DFT results

* Ag$_{2}$Mg$_{5}$Cd$_{3}$I$_{18}$ (No. 150): r2SCAN+rVV10 density 5.17 g/cm³, decomposition energy (negative if stable) 14 meV per atom, crystal binding energy relative to isolated atoms 2.54 eV/atom
* Ni$_{17}$O$_{4}$(AsO$_{6}$)$_{2}$(AsO$_{4}$)$_{4}$ (No. 10): harmonic phonons (r2SCAN+U, with PBEsol+U's Born charges) r2SCAN+U frequency of the lowest zone-center optical mode (imaginary reported as negative) 111 cm^-1, average phonon frequency (r2SCAN+U) 382 cm^-1, vibrational zero-point energy at the r2SCAN+U level 71.0 meV per atom, maximum phonon frequency (r2SCAN+U) 866 cm^-1, 1D u$_{rms}$(O) at 0 K (r2SCAN+U) 0.0524 angstrom, r2SCAN+U mean force constant of O 244 N/m
* PdPb$_{2}$Bi$_{2}$ (No. 129): isotropic Eliashberg theory in PBEsol isotropic Eliashberg T$_{c}$ 3.7 K
* Ga2Al5 (R-3m): DFT (r2SCAN) net magnetization 0.00 μB per atom